{"compound": "α-cristobalite SiO2(101) slab terminated by 4.9 single Si–OH groups per nm² of surface", "system": "etch step (*O)3SiH + HF(g) + H2O(g) → (*O)2SiHF + *OH + H2O(g) (HF breaking the Si-O back bond, with H2O as the proton's relay), in-plane cell area of 1.63 nm²", "method": "rev-vdW-DF2//r2SCAN+rVV10", "remark": "r2SCAN+rVV10 missed its lab check on barriers", "activation energy from the adsorbed state [eV]": 1.13, "ΔE‡ measured from the separated reactants [eV]": -0.16, "backward activation energy Ea,b (adsorbed products as reference) [eV]": 0.21}
{"compound": "H-terminated Ge(111)", "system": "reaction SnH4(g) + H* → SnH3* + H2(g) (exchange with a surface group; the two bonds swap partners) at a surface Ge atom, surface supercell of 1.25 nm²", "method": "HSE06-D3(BJ)//r2SCAN+rVV10 with a CCSD(T) cluster correction", "remark": "not checked against measurements", "activation energy from the adsorbed state [eV]": 2.00, "apparent barrier referenced to separated reactants [eV]": 1.75, "overall activation energy, largest rise from any state to a later one, with desorption included [eV]": 2.00}
{"compound": "(001)-oriented silicon with a clean 2×1 surface", "system": "reaction GeH3SiH3(g) → GeH2SiH3* + H* (dissociative adsorption) at the two atoms of one dimer (bare Si and bare Si), simulation cell of area 2.36 nm²", "method": "r2SCAN+rVV10", "remark": "this method missed its lab check on barriers", "activation energy from the adsorbed state [eV]": 0.27, "E(TS) − E(separated reactants) [eV]": -0.47, "reverse activation energy [eV]": 2.24, "overall energy barrier (largest rise from any state to a subsequent one) [eV]": 0.27}
{"compound": "β-Si3N4 (0001) surface with NH2 and NH densities of 6.0 and 6.0 nm⁻², respectively", "system": "reaction N-H* + AlMe3 → N-AlMe2* + CH4 (first ligand exchange), surface supercell of 1.50 nm²", "method": "RPBE//r2SCAN+rVV10", "remark": "r2SCAN+rVV10 missed its lab check on barriers", "activation energy from the adsorbed state [eV]": 1.13, "apparent barrier referenced to separated reactants [eV]": 0.64, "energy barrier of the reverse surface reaction, from adsorbed products [eV]": 1.35}
{"compound": "clean Si(001)-(2×1) apart from the reaction site", "system": "reaction H* + H* → H2(g) (recombinative desorption) at facing atoms of two dimer rows (Ge-H and Ge-H), surface supercell of 2.36 nm²", "method": "HSE06-D3(BJ)//r2SCAN+rVV10", "remark": "r2SCAN+rVV10 missed its lab check on barriers; a bare dimer is flat rather than buckled in some state; a state with two lone dangling bonds may have a lower, spin-polarized form", "reaction barrier [eV]": 2.03, "energy barrier of the reverse surface reaction, from adsorbed products [eV]": 0.42}